Compound, Case, Method, Remark, Nuclear quadrupole coupling constant C_Q of ⁷¹Ga [MHz]
amorphous In-Ga oxide (In:Ga = 3:1), "Ga atom (bonded to 4 O; 2.90 Å from the defect) at an O vacancy (charge +2; the missing O was bonded to 4 In; nearest metals In at 2.5 Å, In at 2.6 Å, In at 2.7 Å, In at 2.8 Å and Ga at 2.9 Å)", LAK on r2SCAN geometries, such values missed their lab check; a learned potential made the glass, 23.9